First-principles data

Calculations on Mg5In3 (space group Fmmm) with r2SCAN+rVV10 yield an elastic shear modulus of 23 GPa and a modulus of elasticity in tension of 59 GPa.
Calculations on Cd2GeS4 (space group I-42m) with HSE06 yield a Heyd–Scuseria–Ernzerhof (HSE06) bulk modulus B of 34 GPa, a HSE06 shear modulus G of 15 GPa and a HSE06 Young's modulus of 40 GPa.
Calculations on MnIn7As8S32 (space group I-4) with r2SCANh yield a density ρ of 3.28 g cm⁻³ and an energy relative to competing phases of 91 meV per atom.
Calculations on La3Mg2 (space group I4/mmm) with optB86b-vdW yield a theoretical E_gap of 0.00 eV.
Calculations on the (100) surface of lautite (CuAsS) (space group Pnma) with the study of adsorption in BEEF-vdW (on RPBE's structures) yield a standard deviation σ_BEEF of the binding energy of adsorbed OH of 0.24 eV, a standard deviation σ_BEEF of the binding energy of adsorbed OOH of 0.37 eV and a σ_BEEF-vdW(ΔE_ads(OH) − ΔE_ads(OOH)) of 0.18 eV.
Calculations on Sr16Co7InNb8O48 (space group Fm-3m) with Slack's formula on r2SCAN+U's elastic constants yield a κ_lat at 300 K from Slack's equation of 6.3 W m-1 K-1.
With r2SCAN, we obtain for YCu4P2 (space group P42/mnm) a density ρ of 6.85 g cm⁻³, an energy relative to competing phases of -7 meV per atom, an E_coh of 4.39 eV per atom and a DOS at EF of 0.23 per eV per atom.
With r2SCAN, we obtain for Hf3CoAl2C(111) surface (space group Fd-3m) a r²SCAN adsorption energy of H of -1.41 eV.
With r2SCAN, we obtain for SrLaPt2P2 (space group P63/mmc) a bulk elastic modulus of 104 GPa.
Calculations on interstitial Ne in WCo7 (space group P-6m2) with r2SCAN yield a relaxation volume of one Ne interstitial of 25.1 Å³ and a net spin moment change of the simulation cell after inserting one neon atom of 6.86 μB.
With r2SCAN+rVV10, we obtain for Y3InSe6 (space group Cmc21) a theoretical Eg (direct) of 2.00 eV.
With PBE0, we obtain for Ca7PbZr8(BO3)16 (space group R-3) a volume per atom of 11.5 A^3/atom.